First-principles data

With MS0, we obtain for Mg2SnSe4 (space group Fd-3m) (+0.8% biaxial strain in the (001) plane) a volume of 25.1 Å³ per atom.